Simulation summary

Within rev-vdW-DF2, Mo_2 cluster on monolayer MoTe2 (before reaction with the surface) (remark: the same calculation in r2SCAN+rVV10 missed its lab check; rests on an intact structure that is metastable against reacting with the surface) is found to have an energy of the heaped or upright form less the flat-lying form of 0.26 eV.

the Ru(0001) surface reaction C4(star, ad) → CCC(ad) + C(ad) (star-C4: three bare carbon atoms around a fourth) was studied in rev-vdW-DF2, where its d(C–C) at the saddle point for the bond being cleaved equals 2.13 Å, its transition-state imaginary-mode wavenumber with immobile slab atoms, sign dropped equals 425 cm^-1, its net charge on the adsorbate at the saddle point (Bader partitioning) equals -1.50 e and its E_ZPE(TS) − E_ZPE(IS) equals -0.06 eV.

the gas-phase reaction BH2Br → BHBr + H was studied in PBE0-D3(BJ) (remark: not checked against measurements), where its reaction enthalpy Δ_rH at T = 298 K equals 418.6 kJ/mol and its molar reaction entropy at 298 K, 1 bar equals 120 J/(mol K).

Within PBE0-D3(BJ)//ωB97X-D3(BJ), the gas-phase dissociative ionization e⁻ + Se(iPr)Cl → SeCl⁺ + iPr + 2 e⁻ (remark: not checked against measurements) is found to have a thermochemical threshold at 0 K of 11.75 eV.

Within ωB97M-V//r²SCAN+rVV10, the reaction O-SiMe2(NMe2)* + H → O-SiMe(NMe2)* + CH4 (ligand's removal by a hydrogen atom; following O-H* + SiMe2(NMe2)2 → O-SiMe2(NMe2)* + HNMe2; the grafted Si is bonded to one O of the surface) on α-cristobalite SiO2(101) with 4.9 Q3 silanols (single Si-OH) per nm² (periodic surface cell, 1.63 nm²) (remark: not checked against measurements) is found to have a ΔE‡ (from the adsorbed state) of 1.35 eV, an energy of the transition state above the separated reactants of 1.39 eV, a backward barrier from the adsorbed products of 2.06 eV and an overall kinetic barrier for reaction and desorption (largest cumulative climb between any state and a later one) of 1.39 eV.

the reaction MoF5(gas) + 13/4 SiH3N(CH3)2(gas) ⟶ MoSi2(solid) + 5/4 SiF4(gas) + 13/4 CH3NCH2(gas) + 13/2 H2(gas) was studied in RPBE//rev-vdW-DF2 (remark: this method missed its lab check, putting depositions too far uphill), where its E_elec(products) − E_elec(reactants) equals -2.66 eV, its reaction free energy at 200 °C with each gas at 1 bar equals -6.92 eV, its reaction free energy at 300 °C with each gas at 1 bar equals -7.66 eV and its reaction free energy at 400 °C with each gas at 1 bar equals -8.41 eV.

Within r²SCAN+rVV10, MoOCl4/hydroxylated m-ZrO2(-111), bridging OH density 4.5 nm⁻² (not dissociated, surface concentration 0.75E14 cm-2) (remark: a bond of the surface opens) is found to have an E_def(surface) of 2.02 eV, an adsorbate strain energy (distortion/interaction analysis) of 3.38 eV, an interaction energy between the distorted adsorbate and distorted surface of -7.84 eV, a non-local van der Waals contribution to the adsorption energy of -0.61 eV, a change in zero-point energy upon adsorption of 0.03 eV and a highest harmonic ν̃ of the adsorbate of 978 cm^-1.

solid Zn(tmeda)(C3H9SiTe)2 (C3H9SiTe has SMILES C[Si](C)(C)[Te-]) (molecular crystal, P21/c, Z = 4 (primitive cell), ordered model of the disordered structure) was studied in PBE0-D4//rev-vdW-DF2 (remark: the same calculation in rev-vdW-DF2 missed its lab check on differences between like compounds), where its static sublimation energy without vibrational contributions equals 131.0 kJ/mol, its ΔH_sub(298 K) estimated as ΔE_static − 2RT equals 126.0 kJ/mol and its static sublimation energy (D4 dispersion term only) equals 122.1 kJ/mol.

t-Hf0.5Zr0.5O2:Al (P42/nmc) with 6.25% Al on the cation sublattice and 1.56% charge-compensating V_O on the O sublattice (+2% biaxial strain relative to the polar phase's (111) plane, lowest-energy orientation for this phase, one Hf15Zr15Al2O63 SQS cell) was studied in LDA (remark: not checked against measurements; the tetragonal cell is distorted, and is tetragonal only on average), where its smallest pseudocubic lattice constant equals 5.029 Å, its middle pseudocubic lattice parameter equals 5.031 Å and its longest pseudocubic lattice parameter equals 5.153 Å.

AlCl adlayer on the Rh(211) surface (cell cross-section 1.07 nm^2) was studied in RPBE//rev-vdW-DF2 (remark: not checked against measurements; at best metastable in rev-vdW-DF2), where its mean energy of adsorption per adsorbed species at 5.6 nm⁻² (more negative = stronger binding, zero = unbound) equals -3.18 eV and its mean energy of adsorption per adsorbed species at 14.1 nm⁻² (more negative = stronger binding, zero = unbound) equals -2.23 eV.

Within CCSD(T)//ωB97X-D3(BJ), electron-impact ion-pair formation from gas-phase TaCl3 giving TaCl2⁺ and Cl⁻ (remark: not checked against measurements; a ground state's spin is unsure) is found to have a thermochemical threshold at 0 K of 9.09 eV.

gaseous CClI (name: chloroiodomethylene) was studied in r²SCAN-D4//ωB97X-D3(BJ), where its relative electronic energy of the triplet (singlet = 0) equals 0.32 eV.

Within LAK + Boltzmann transport with a constant mean free path, ScAlGe (space group Cmcm, #63) (DFT-r2SCAN optimised structure, a_0 < c_0 < b_0) (remark: the same calculation in r2SCAN missed its lab check; a component's sign depends on the scattering that is assumed) is found to have an ordinary Hall coefficient for B ∥ a and ω_cτ ≪ 1 at 295 K (R_H < 0 for electrons) of 2.49 ×10⁻¹⁰ m³/C, a 295 K ordinary Hall coeff. (low field, B along b, − for electrons, + for holes) of -0.387 ×10⁻¹⁰ m³/C, an ordinary part of the weak-field Hall coefficient at 295 K for H//c (R_H < 0 if electron-like) of 9.12 ×10⁻¹⁰ m³/C and an ordinary ⟨R_H⟩ (295 K, B → 0, orientation average) of 3.74 ×10⁻¹⁰ m³/C.

the gas-phase reaction WF2Cl4 → WF2Cl3 + Cl was studied in a collision-limit estimate on ωB97M-V//PBE0-D3(BJ) (remark: not checked against measurements), where its upper-bound log10 k(p→∞) at 200 °C, with k in s⁻¹ equals -5.7, its upper-bound log10 k(p→∞) at 300 °C, with k in s⁻¹ equals -1.6 and its upper-bound log10 k(p→∞) at 400 °C, with k in s⁻¹ equals 1.2.

Randomly distributed O interstitials in vanadium disilicide (space group P6_222, #180) (3.2 for every 100 atomic sites of the perfect crystal) was studied in GGA-PBEsol (remark: the interstitials may not be on their most stable site), where its density of states at the Fermi level equals 0.57 states/(eV atom).

the breakup of the free negative ion ReO2H⁻ into Re(O)H⁻ and O fragments was studied in ωB97M-V//ωB97X-D3(BJ) (remark: not checked against measurements), where its fragmentation energy at 0 K equals 7.86 eV.